* AgKF₂ (P3̄m1, #164): r²SCAN cell volume per atom 16.6 Å3/atom